We ran r²SCAN+SOC on Li3CdTi4Al4Ga4 (space group Fmm2) (remark: doubtful: it includes the strain energy of another functional's geometry) and found that its formation energy per atom is -0.3 eV/atom.

We ran LDA on the neutral point defect V_Zr in tetragonal Al1 Sc1 Ti1 Zr1 (space group P4/nmm) (32 atoms/cell) and found that its electronic density of states near the Fermi level (within about 0.4 eV) is 1.168 states/eV per atom.

When a (110) slab of monoclinic F3 Ir2 O2 (space group C2/c) (t_film = 8.7 Å) is calculated with LDA, the WF is 5.9 eV.

When a (110) slab of monoclinic F2 Fe1 (space group C2/m) (t_film = 6.5 Å) is calculated with HSE06 (remark: not the ground state), the maximum local spin moment is 3.583 μB.